{"formula": "Cu8Si(411) surface", "sg": "I4/mmm, tetragonal", "xc": "r2SCAN+rVV10", "specific surface energy [J m⁻²]": 1.91}
{"formula": "FeSi-type RuSi", "sg": "P213, cubic", "xc": "G₀W₀@r2SCAN, before the exciton", "calculated fundamental gap from G0W0 without electron–hole interaction [eV]": 0.44}
{"formula": "Sr3AsP", "sg": "Pnma, orthorhombic", "case": "temperature: 300", "xc": "DFT-r2SCAN", "maximum directional lattice thermal conductivity at 300 K from the Boltzmann transport equation with r2SCAN [W/(m K)]": 2.32, "average lattice thermal conductivity κL at 300 K without isotope scattering (Boltzmann transport equation, r2SCAN) [W/(m K)]": 1.69, "four-phonon (4ph) share of scattering among the phonons responsible for heat transport at 300 K from the Peierls–Boltzmann equation in r2SCAN [%]": 8.9, "r2SCAN BTE mean free path Λ50 at 50% thermal conductivity accumulation at 300 K [nm]": 13.2, "phononic thermal conductivity κph parallel to the crystallographic a axis at 300 K from the BTE at the r2SCAN level [W/(m K)]": 1.61, "lattice thermal conductivity along the b axis at 300 K (BTE, r2SCAN) [W/(m K)]": 2.32}
{"formula": "wurtzite-stannite CdCu2SiSe4", "xc": "DFT-r2SCAN", "electronic dielectric permittivity εel (r2SCAN meta-GGA)": 8.14}
{"formula": "Nb3ZrC4", "sg": "R-3m, rhombohedral", "xc": "phonons alone in r2SCAN, at 300 K", "electronic mean free path ℓ at T = 300 K calculated with r²SCAN [nm]": 3.4}
{"formula": "Sc3ZrN3", "sg": "C2/m", "xc": "DFT-r2SCAN", "V/N [Å^3/atom]": 13.4}
{"formula": "Sm6Ge3Se14", "sg": "P3, trigonal", "xc": "r2SCAN+rVV10", "enthalpy of formation [eV per atom]": -1.55}
{"formula": "AgInSeS", "sg": "I212121", "xc": "r2SCAN+rVV10", "remark": "without LO-TO splitting", "highest optical phonon frequency at Γ [1/cm]": 314}
{"formula": "MgZn4O5", "sg": "P3m1", "xc": "DFT-r2SCAN", "shear elastic modulus [GPa]": 44, "Young's modulus [GPa]": 119}
{"formula": "trirutile Ta2NiO6", "xc": "r2SCAN+U", "remark": "without scattering by spins", "κl,avg (300 K, isotopically pure, BTE, r²SCAN+U) [W/(m K)]": 6.39}
{"formula": "BaPo", "sg": "Fm-3m, cubic", "xc": "DFT-r2SCAN", "V/N [Å^3/atom]": 46.7}
{"formula": "PaFe3O8", "sg": "Cmmm, orthorhombic", "xc": "r2SCAN+U", "frequency of the lowest-lying optic mode at the zone centre [1/cm]": 101}
{"formula": "TlBrCl", "sg": "Fmm2, orthorhombic", "xc": "HSEsol", "static k value": 11.0}
{"formula": "orthorhombic CaH2(001) surface", "xc": "r2SCAN+rVV10", "specific surface energy [J m⁻²]": 0.81}
{"formula": "SnRu", "sg": "P213, cubic", "xc": "DFT-r2SCAN", "maximum directional lattice thermal conductivity at 300 K from the Boltzmann transport equation with r2SCAN [W/(m K)]": 5.02, "ratio of polycrystalline to single-crystal lattice thermal conductivity for 50 nm grains at 300 K in r2SCAN [%]": 63.2}
{"formula": "Ga3AsTe2Se", "sg": "Cm", "case": "(001) surface", "xc": "r2SCAN+rVV10", "specific surface energy [J m⁻²]": 0.59}
{"formula": "Ta4Ca5O15", "sg": "P-3c1, trigonal", "xc": "DFT-HSE06", "net spin moment [μB per atom]": 0.00}
{"formula": "AlIrSr2", "sg": "R3m, rhombohedral", "xc": "rev-vdW-DF2", "enthalpy of formation [eV per atom]": -0.45}
{"formula": "PtNbSi", "sg": "Pnma, orthorhombic", "xc": "the Boltzmann equation for a metal (r2SCAN, scaled by Ziman's formula, with PBEsol's spin-orbit correction)", "ρph(77 K) from Ziman's formula (r2SCAN, with any SOC correction) [μΩ-cm]": 22.77}
{"formula": "Ca2CuGe2", "sg": "C2/m", "xc": "DFT-r2SCAN", "shear elastic modulus [GPa]": 44, "Young's modulus [GPa]": 107}
{"formula": "Cu2Ca5(30-1) surface", "sg": "C2/c, monoclinic", "xc": "DFT-r2SCAN", "specific surface energy [J m⁻²]": 0.61}
{"formula": "GaCoLa2O6", "sg": "C2/m, monoclinic", "xc": "DFT-HSE06", "calculated bandgap energy [eV]": 3.68}
{"formula": "GaCdGd", "sg": "P-62m, hexagonal", "xc": "DFT-r2SCAN", "bulk modulus [GPa]": 72}
{"formula": "V3Si2O8", "sg": "Pc, monoclinic", "xc": "r2SCAN+U", "shear elastic modulus [GPa]": 99, "Young's modulus [GPa]": 252}